Ag₄Cd₂SiGeS₈ (Pm), biaxial ε_∥ = +2%, (001) plane | PBEsol | mean electron mass: 0.14 m_e
Hf₃VN (C2/m) | mBEEF | density of states within about 0.2 eV of the Fermi level: 0.728 states/eV per atom